With DFT (r2SCAN), we obtain for EuDyCuS₃ (Pnma) a C44 of 47.0 GPa, a C55 of 23.4 GPa and a C66 of 39.3 GPa.
With DFT (r2SCAN), we obtain for CaSc2Zr3N6 (C2/m) a C11 of 426 GPa, a C12 of 102 GPa, a C13 of 107 GPa, a C22 of 438 GPa, a C23 of 114 GPa and a C33 of 418 GPa.